Within SCAN+rVV10, a cadmium dopant on a gallium site (next to 6 Co and 2 Fe) in Ga₆Co₅Fe [C2/m, monoclinic] (1 in 12) (remark: doubtful: it includes the strain energy of another functional's geometry) is found to have an energy of substitution of 1.95 eV.